Simulation summary

With PBEsol, we obtain for the F adatom on the (111) surface of iridium in Fm-3m, #225 (unreconstructed, with the B step (close-packed, with a triangular microfacet), on the vicinal (332) surface with terraces 12.5 Å wide, one F per 8.1 Å of step, with F in the terrace's middle, bonded to 2 Ir of the terrace) an adsorbate height above the unrelaxed terrace (lower of 2 distinct values) of 1.66 Å, an adsorbate height above the unrelaxed terrace (higher of 2 distinct values) of 1.68 Å, a minimum F–Ir separation (smallest of its 2 different values) of 2.19 Å and a shortest F-Ir interatomic distance, higher of 2 distinct values of 2.20 Å.